{"formula": "Sc4CS3", "sg": "I4/mmm", "xc": "PBEsol", "remark": "without LO-TO splitting", "ω_max(Γ) [cm-1]": 518}
{"formula": "Cr2Fe5(101) slab", "sg": "I4/mmm", "case": "film 8.4 angstroms in thickness", "xc": "r²SCAN", "remark": "doubtful", "electronic DOS in a window of about ±0.2 eV centered on the Fermi energy [states/eV per atom]": 0.737, "DOS spin polarization near EF [%]": -25.03, "maximum site-projected spin moment [μB]": 3.474}
{"formula": "rhombohedral LaGaO3", "sg": "R-3c", "case": "W_Ga center, sublattice concentration 1/8", "xc": "PBEsol", "M_tot per cell [μB]": 3, "maximum site-projected spin moment [μB]": 1.319}
{"formula": "Ga5Al3P2As6", "sg": "Pm", "case": "neutral V_Al center (site 1 of 3), 32-atom simulation cell", "xc": "HSE06", "theoretical energy gap between occupied and unoccupied states [eV]": 0.000, "maximum site-projected spin moment [μB]": 0.303}
{"formula": "LaCu2F6(010) slab", "sg": "C2/m", "case": "film 6.1 angstroms in thickness", "xc": "HISS", "remark": "doubtful: it includes the strain energy of another functional's geometry", "surface energy γ [J m-2]": 0.29}
{"formula": "beta-AgGaO2(010) slab", "case": "film 7.1 angstroms in thickness", "xc": "r²SCAN", "ionization energy [eV]": 6.35}
{"formula": "In3Ga4PAs6", "sg": "Cm", "case": "Ge_As center (site 5 of 6), with 8.33% germanium", "xc": "r²SCAN", "lattice parameter a [Å]": 18.12, "b-axis length [Å]": 4.079, "c [Å]": 10.12, "change in average atomic volume [%]": -0.009}
{"formula": "half-Heusler TiIrAs", "sg": "F-43m", "xc": "r²SCAN", "lattice parameter a [Å]": 5.901, "density ρ [g cm⁻³]": 10.18, "avg. NN distance rNN [Å]": 2.555, "shortest interatomic contact [Å]": 2.555}
{"formula": "Rh3Zn2Al", "sg": "Cmmm", "xc": "r²SCAN", "electronic DOS in a window of about ±0.4 eV centered on the Fermi energy [states/eV per atom]": 0.382}
{"formula": "Pd9ZnBi2", "sg": "P4/mmm", "case": "neutral Zn-on-Pd antisite (site 4 of 4), 24-atom cell, from the pure elements", "xc": "r²SCAN", "E_f [eV]": -0.21}
{"formula": "Cs2LiSb", "sg": "Cmcm", "case": "(010) surface, 21.8 Å film", "xc": "HISS", "theoretical bandgap energy [eV]": 0.69}
{"formula": "CuGaS2", "sg": "Fdd2", "xc": "r²SCAN", "remark": "doubtful: two programs disagree under PBEsol", "average nearest-neighbor distance around Ga (CN = 4) [Å]": 2.294}